{"formula": "Ba3LaInSe6", "sg": "R-3c", "xc": "r2SCAN+rVV10", "electron effective mass m* [m₀]": 0.38}
{"formula": "Na3Eu(CO3)3", "sg": "Ama2", "xc": "r2SCAN shifted to the HSE06 gap", "refractive index along the a axis at 589 nm": 1.75, "refractive index at 589 nm for light polarized along b": 1.70, "c-axis refractive index at 589 nm": 1.63}